When the band of the symmetric Si-C stretch of CH3 bonded to Si (one mode per cell) at the reacting site before the step O-H* + O-SiMe2(NMe2)* → (O)2SiMe2* + HNMe2 (earlier: SiMe2(NMe2)2 binds at O-H and loses NMe2 as HNMe2) on a-SiO$_2$ surface at a coverage of 4.1 OH/nm² (lateral cell size 1.5 nm²) is calculated with GGA-PBEsol (remark: not checked against measurements; one small patch, and a learned potential made the glass; less sure, as it couples to atoms that were held), the absolute IR intensity A per cell (E-field perpendicular to the surface) is 4.0 km/mol.